DFT results

The band of the torsion of OH bonded to Si (one mode per cell) at the reacting site after the step O-H* + HfI4 → O-HfI3* + HI on (101) surface of α-cristobalite SiO₂ with 4.9 Q³ silanols/nm² (1.6 nm² per periodic cell) was studied in GGA-PBEsol (remark: not checked against measurements; the product may have lower forms; rough, from few k-points), where its in-plane infrared intensity Ix + Iy per cell equals 83 km/mol.